Computed values

We ran r2SCAN+rVV10 on the reaction Zr-O + NH3 → Zr-NH2 + H-O of one molecule with one Zr-O bond in amorphous ZrO2 (at one 2.03 Å bond picked for a low transition state, with the attacked Zr bonded to 7 O, and the leaving O to 3 Zr at angles of 106° and 110° to the bond, in the product) (remark: a learned potential made the glass; other bonds change too; the attacked bond doesn't fully break) and found that its Bader charge of the attacked Zr is 2.63 e, its Bader charge of the leaving O is -1.31 e, its Bader charge of the molecule's N is -1.38 e and its Bader charge of the transferred H is 0.63 e.